DFT results

Task: estimate the r2SCAN+rVV10 result for atomic Cl adsorbed on 4H-SiC(0001), with one H on each top Si atom (coverage 1.02 per nm², reacted: HCl (with H from the surface, unbound)) (remark: not checked against measurements).
Answer: reactive adsorption energy (against half a free Cl2 molecule) 0.39 eV